| Formula | Space group | Case | Theory | Remark | Formation enthalpy [eV] |
|---|---|---|---|---|---|
| Y8Pt3PSe4 | R-3m | neutral Y vacancy (next to 1 P, 2 Pt and 3 Se), 32-atom cell, from the pure elements | PET-OMAD-S (machine-learned potential) | - | 3.24 |
| monoclinic Zr$_2$Ta$_2$WC$_5$ | C2/m | neutral missing C atom (next to 2 Ta and 4 Zr), 30 atoms per supercell, pure elements as reference | PET-MAD-S 1.6 (machine-learned potential) | - | 1.09 |
| trigonal Sn$_3$Si$_5$ | P3m1 | neutral missing Si atom (site 4 of 5), 32-site supercell, μ_Sn at the Sn-rich limit | DFT-LDA | doubtful: it includes the strain energy of another functional's geometry | 0.49 |
| rhombohedral SrB$_2$PbO$_6$ | R-3 | neutral missing O atom, 40 atoms per supercell, pure elements as reference | r2SCAN+rVV10 | - | 3.34 |